Calculated properties

| crystal | symmetry | case | theory | remark | result |
|---|---|---|---|---|---|
| LiCa2AgBr6 | R3, #146 | - | PBEsol+D3(BJ) | doubtful | directional harmonic mean hole mass ⟨1/mh*⟩⁻¹ 2.715 m_0 |
| CaZrGeO5 | P-1, #2 | - | DFT (PBEsol) | - | cell volume per atom 13.2 Å³/atom |
| Nb2CSi | P63/mmc, #194 | - | DFT (r2SCAN) | - | theoretical density 6.738 g cm⁻³; nearest-neighbor distance averaged over all atoms 2.325 Å; a 3.230 Å; c-axis length 12.33 Å; mean distance between the niobium site and the 3 closest atoms 2.216 Å |
| CdN6 | C2, #5 | - | hybrid DFT (HSE06) | - | cell volume per atom 15.7 Å³/atom |
| MgCuAl | Imma, #74 | - | HISS | - | cell volume per atom 15.9 Å³/atom |
| MgCdSTe | Pmm2, #25 | -4.5% biaxial strain in (001), no Poisson relaxation | hybrid DFT (HSE06) | - | computed energy band gap 1.91 eV |
| Ga6NP2As3 | P3m1, #156 | - | r2SCAN+SOC | - | cell volume per atom 19.9 Å³/atom |
| Cs2Ac2SeS3 | Pm, #6 | uniaxial strain ∥ [100]: -0.8% | DFT (r2SCAN) | - | E_strained − E_unstrained 0.376 meV/atom; σ_uniaxial (tensile > 0) -0.414 GPa |